{"formula": "amorphous Ga-Zn oxide (Ga:Zn = 5:1)", "case": "O atom (bonded to 3 Ga; 2.72 Å from the defect) at interstitial H (charge -1; as H on metal; nearest metals Zn at 1.7 Å, Ga at 1.7 Å, Zn at 2.8 Å, Ga at 3.1 Å and Ga at 3.1 Å)", "xc": "r2SCAN", "remark": "not checked against measurements; a learned potential made the glass; usually not the lowest form at this charge; without the cell's charged background, about 0.2 eV higher per unit of positive charge; with the core hole its sign may differ", "initial-state O 1s binding-energy shift (relative to its element's mean in the defect-free film) [eV]": -0.39, "initial-state O 1s binding-energy shift (relative to the same atom without the defect) [eV]": -0.10}